| compound | symmetry | case | method | remark | relaxed cleavage energy (sum over both faces) [J/m^2] |
|---|---|---|---|---|---|
| Cu | Fm3̄m | (111) cleavage through a layer of substitutional Al on Cu sites, 2.01 Al per nm² or 1 per 9 primitive cells of the plane, neutral cell, cut between atomic planes 2.06 Å apart | RPBE on rescaled r2SCAN geometries | not checked against measurements | 2.21 |
| Ru | P6₃/mmc | (0001) cleavage through a layer of substitutional Ta on Ru sites, 5.26 Ta per nm² or 1 per 3 primitive cells of the plane, neutral cell, cut between atomic planes 2.13 Å apart | r2SCAN+rVV10 on r2SCAN geometries | not checked against measurements | 6.27 |